Compound, Symmetry, experiment, Theory, Bulk modulus [GPa]
Cl4 Fr2 Pb1, #139, -, PET-MAD-S 1.6 (machine-learned potential), 20
In1 La3 O1, #123, -, MACE-MPA-0 (machine-learned potential), 57
Ba2 O6 Pd1 Ti1, #225, -, PET-OMat-S+D3(BJ) (machine-learned potential), 149
Y2Pt3CuAl2, P3m1, -, PBEsol, 127
Mo3 Nb1, #71, -, PET-MAD-S 1.6 (machine-learned potential), 170
Al1 Nb1 O4, #109, -, AM05, 214
VRuFe4, F-43m, -, MACE-MPA-0 (machine-learned potential), 171
Mo1 Pt1 W2, #123, -, PBEsol, 313
Cu7 Rh1, #225, -, PBEsol, 182
ordered Ge0.25Si0.75, #187, -, PET-OMAD-S (machine-learned potential), 82
As1 Ca2 Pd3, #166, -, PBEsol, 100
Be3 Se1 Te4 Zn2, #160, -, PET-OMAD-S (machine-learned potential), 57
ordered Ta0.5Nb0.5W5, #2, -, PBEsol, 300
Cu1 Ge1 Hf2, #123, -, HSEsol, 139
As2 Pb1 Te4, #166, -, optB88-vdW, 36
Ga2 O4 Zn1, #74, "Ga2 O4 Zn1 (spinel, Fd-3m): bulk modulus = 233 GPa", GFN1-xTB (tight binding), 101